DFT results

Compound	Space group	Method	Mo-site bond length averaged over the 6 nearest neighbours [Å]
Mo3Hf2Ta3C8	P2/m	DFT-PBEsol	2.197